According to PBEsol, Cd4MgHg3S4Se4 [P3m1] has a mixing enthalpy with respect to P3m1 CdMgSSe and P3m1 CdHgSSe of 1.944 meV/atom.